Ag2CuPS4 (space group P-421m, tetragonal) was studied in hybrid DFT (HSE06), where its theoretical least direct gap equals 2.50 eV, its theoretical band gap with spin-orbit coupling equals 2.28 eV, its density equals 4.46 g/cm³ and its energy above competing phases equals 9 meV/atom.
Within hybrid DFT (HSE06), Rb2SrXeO6 (space group Fm-3m, cubic) is found to have a theoretical least direct gap of 3.79 eV and a theoretical band gap with spin-orbit coupling of 3.79 eV.
La2O2(O2) (space group P-1, triclinic) was studied in DFT (r2SCAN), where its theoretical least direct gap equals 3.95 eV.
Ni5O6 (space group C2/m, monoclinic) was studied in r2SCAN+U, where its theoretical least direct gap equals 0.67 eV.
Within hybrid DFT (HSE06), Ca2Al2Hf2O9 (space group Pbcn, orthorhombic) is found to have a theoretical least direct gap of 6.84 eV.
Within hybrid DFT (HSE06), LiLa2YTa2O8F4 (space group C2/c, monoclinic) is found to have a theoretical least direct gap of 6.20 eV.
Within hybrid DFT (HSE06), NaCu3Hf2O6 (space group C2/m, monoclinic) is found to have a theoretical least direct gap of 3.74 eV and a theoretical band gap with spin-orbit coupling of 3.68 eV.
CuHgBeAlTe4 (space group I-4, tetragonal) was studied in hybrid DFT (HSE06), where its theoretical least direct gap equals 1.78 eV and its theoretical band gap with spin-orbit coupling equals 1.48 eV.